DFT results

According to r²SCAN, MgZr4Zn (space group P4/mmm) has an energy of formation of -0.10 eV per atom.
According to GGA-PBEsol, AlGa3PAs3 (space group P3m1) has an energy of formation of -0.35 eV per atom.
At the PET-OMAD-S (machine-learned potential) level, Mo2TiB4 (space group Immm) shows an energy of formation of -0.80 eV per atom.
At the PET-OMat-S (machine-learned potential) level, NiSbSe (space group Pmn2_1) shows an energy of formation of -0.29 eV per atom.
According to PBEsol+SOC, RaMgPH (space group P3m1) (remark: doubtful: it includes the strain energy of another functional's geometry) has an energy of formation of -0.73 eV per atom.
At the GGA-PBEsol level, Mg2CdSe3 (space group Immm) shows an energy of formation of -0.99 eV per atom.
According to PET-MAD-S 1.6 (machine-learned potential), PdPt (space group P-6m2) has an energy of formation of -0.03 eV per atom.
According to r²SCAN, PtTiNb6 (space group Pm-3) has an energy of formation of -0.25 eV per atom.
At the r²SCAN level, PbZn2GeP4 (space group I-4) shows an energy of formation of -0.18 eV per atom.
According to LDA, TaZrMo2P4 (space group Pmm2) has an energy of formation of -0.96 eV per atom.
At the HSE06 level, Al2Co3Cd (space group P4/mmm) (remark: doubtful: it includes the strain energy of another functional's geometry) shows an energy of formation of -0.07 eV per atom.
According to LDA, Na2RbSbO4 (space group I-42m) has an energy of formation of -1.85 eV per atom.
At the SG4 level, Bi4Sn2CdBe (space group I-4) shows an energy of formation of 0.20 eV per atom.
At the r²SCAN level, GaAg3Mg4 (space group P4/mmm) shows an energy of formation of -0.19 eV per atom.
According to HSE06+D3(BJ), Ti3SeS5 (space group R3) has an energy of formation of -1.54 eV per atom.
According to rMS-RPBEl, Pt2NiCuAl2 (space group R3m) has an energy of formation of -0.39 eV per atom.
At the r²SCAN+rVV10+SOC level, TlLi2SbBr6 (space group R-3) shows an energy of formation of -1.29 eV per atom.
According to RPA@r²SCAN, ZrRhP (space group F-43m) has an energy of formation of -1.06 eV per atom.
According to LDA, InAu3 (space group P6_3/mmc) (remark: doubtful: it includes the strain energy of another functional's geometry) has an energy of formation of -0.14 eV per atom.
At the PET-OMat-S (machine-learned potential) level, ZnIrTi4 (space group P4/mmm) shows an energy of formation of -0.44 eV per atom.
At the GGA-PBEsol level, Ge2Se3S (space group Fmm2) shows an energy of formation of -0.05 eV per atom.
At the r²SCAN level, Pb4SSe2Te (space group Pmm2) shows an energy of formation of -0.61 eV per atom.
According to vdW-DF-C09, N4S5 (space group P21) (remark: doubtful: it includes the strain energy of another functional's geometry) has an energy of formation of 0.26 eV per atom.
At the SevenNet-0 (machine-learned potential) level, WMoN (space group Pmmn) shows an energy of formation of -0.26 eV per atom.